Within PET-OMat-S (machine-learned potential), tetragonal Co3 Ni3 Pt2 (P4mm) is found to have a frequency of the lowest Γ-point optical mode (negative values denote imaginary frequencies) of 100.3 cm⁻¹.
Within PBE, In2O (Pn-3m) is found to have a frequency of the lowest Γ-point optical mode (negative values denote imaginary frequencies) of -89.16 cm⁻¹.
Within PET-OMAD-S (machine-learned potential), ScNbVMo (Pm) is found to have a frequency of the lowest Γ-point optical mode (negative values denote imaginary frequencies) of 125.3 cm⁻¹.
An ultrathin sheet of SnS (tin(II) sulfide) was studied in RPBE, where its frequency of the lowest Γ-point optical mode (negative values denote imaginary frequencies) equals 54.10 cm⁻¹.
Hg3S2Se (C2) was studied in PET-OMAD-S+D3(BJ) (machine-learned potential), where its frequency of the lowest Γ-point optical mode (negative values denote imaginary frequencies) equals 23.35 cm⁻¹.
trigonal Al1 B1 N2 (P3m1) (at 8 gigapascals) was studied in AM05, where its frequency of the lowest Γ-point optical mode (negative values denote imaginary frequencies) equals 300.6 cm⁻¹ and its average high-frequency dielectric constant equals 4.883.
orthorhombic Ge3 Pb1 (Cmcm) was studied in PBE, where its frequency of the lowest Γ-point optical mode (negative values denote imaginary frequencies) equals 30.27 cm⁻¹.
tetragonal Fe2 Si3 (P-4c2) was studied in PET-OMat-S+D3(BJ) (machine-learned potential), where its frequency of the lowest Γ-point optical mode (negative values denote imaginary frequencies) equals -27.84 cm⁻¹.
t-tellurium (uniaxial [0001] strain of +1.2%) was studied in PET-MAD-S 1.6 (machine-learned potential), where its frequency of the lowest Γ-point optical mode (negative values denote imaginary frequencies) equals 82.85 cm⁻¹.
Within SevenNet-l3i5 (machine-learned potential), rhombohedral Al4 Ni1 Ru1 (R-3m) is found to have a frequency of the lowest Γ-point optical mode (negative values denote imaginary frequencies) of 48.97 cm⁻¹.
Within PBEsol, cubic O6 Pb1 Sr1 Ti2 (Fm-3m) (remark: doubtful) is found to have a frequency of the lowest Γ-point optical mode (negative values denote imaginary frequencies) of -115.7 cm⁻¹.
Within MACE-MPA-0 (machine-learned potential), orthorhombic Co2 Ni1 Pt1 (Cmmm) is found to have a frequency of the lowest Γ-point optical mode (negative values denote imaginary frequencies) of 64.32 cm⁻¹.
Within rigid-ion Morse (force field), tetragonal barium titanium oxide (ε_biax = +1.6% in the (100) plane) (remark: doubtful) is found to have a frequency of the lowest Γ-point optical mode (negative values denote imaginary frequencies) of 186.8 cm⁻¹.
tetragonal Hf1 O9 Pb3 Ti2 (P4/mmm) was studied in MACE-MPA-0 (machine-learned potential), where its frequency of the lowest Γ-point optical mode (negative values denote imaginary frequencies) equals -201.5 cm⁻¹.
monoclinic Hg6 S2 Se3 Te1 (C2) was studied in PET-OMAD-S (machine-learned potential), where its frequency of the lowest Γ-point optical mode (negative values denote imaginary frequencies) equals 15.05 cm⁻¹.
orthorhombic I1 P1 Si1 (Ima2) was studied in PET-MAD-S 1.6+D3(BJ) (machine-learned potential) (remark: doubtful: it relaxed to a cell whose proportions differ from the given one's by over 8%), where its frequency of the lowest Γ-point optical mode (negative values denote imaginary frequencies) equals 57.00 cm⁻¹.
Within PBEsol, orthorhombic ordered Ge0.25Si0.75O2 (Immm) (ε_biax = -0.75% in the (001) plane) is found to have a frequency of the lowest Γ-point optical mode (negative values denote imaginary frequencies) of 194.5 cm⁻¹, an average high-frequency dielectric constant of 3.631 and a static refractive index n(0) averaged over directions of 1.906.
molybdomenite (lead selenite) (ε_biax = +1.6% in the (001) plane) was studied in r2SCAN+rVV10, where its frequency of the lowest Γ-point optical mode (negative values denote imaginary frequencies) equals 53.83 cm⁻¹.
An ultrathin sheet of S2 Sb2 Sn1 Te2 (biaxial strain ε∥ = -1%) was studied in PET-OMAD-S (machine-learned potential), where its frequency of the lowest Γ-point optical mode (negative values denote imaginary frequencies) equals 24.94 cm⁻¹.
cubic ordered Al0.25In0.75P (P-43m) (uniaxial [110] strain of +2%) was studied in r²SCAN, where its frequency of the lowest Γ-point optical mode (negative values denote imaginary frequencies) equals 70.73 cm⁻¹, its average high-frequency dielectric constant equals 9.008 and its static refractive index n(0) averaged over directions equals 3.001.
Within PET-OMat-S+D3(BJ) (machine-learned potential), hexagonal ordered In0.5Ga0.5S (P-6m2) is found to have a frequency of the lowest Γ-point optical mode (negative values denote imaginary frequencies) of 22.67 cm⁻¹.
MAX-phase Nb2CGa was studied in PBEsol, where its frequency of the lowest Γ-point optical mode (negative values denote imaginary frequencies) equals 82.69 cm⁻¹.
Within PET-OMat-S (machine-learned potential), hexagonal Na1 Ni4 Si2 Sm1 (P-6m2) is found to have a frequency of the lowest Γ-point optical mode (negative values denote imaginary frequencies) of 54.03 cm⁻¹.
Within PET-OMat-S (machine-learned potential), hexagonal C6 Yb1 (P63/mmc) (ε_biax = -0.75% in the (0001) plane) is found to have a frequency of the lowest Γ-point optical mode (negative values denote imaginary frequencies) of 43.38 cm⁻¹.